{"compound": "monoclinic TlCaF5·H2O", "space_group": "Cm", "method": "HSE06", "calculated least direct gap [eV]": 3.35}
{"compound": "La3BiS2", "space_group": "P-3m1", "method": "r²SCAN+rVV10", "shear modulus [GPa]": 39, "Young's modulus [GPa]": 100}
{"compound": "orthorhombic Li3Ba3Lu2ScO9", "space_group": "C222_1", "method": "r²SCAN+rVV10", "volume [Å³/atom]": 13.6}
{"compound": "triclinic TlCaPb2SnV3O12", "space_group": "P-1", "system": "(001)-oriented surface, slab: large", "method": "the study of adsorption in HSE06 (starting from r²SCAN's structures)", "adsorption energy of OH by HSE06 [eV]": 1.42}
{"compound": "Li2Pt3P", "space_group": "R-3m", "method": "r2SCAN", "volume [Å³/atom]": 15.2}
{"compound": "trigonal SnGe8S12", "space_group": "P312", "method": "r2SCAN", "magnetic moment [μB/atom]": 0.00}
{"compound": "monoclinic CsHf11Bi3", "space_group": "C2/m", "method": "r²SCAN+rVV10", "shear modulus [GPa]": 23, "Young's modulus [GPa]": 60}
{"compound": "tetragonal BaAg2GeS4", "space_group": "I-42m", "method": "a fit to the RPA's screening (on r²SCAN's bands)", "inverse range of the screening [Å⁻¹]": 1.27}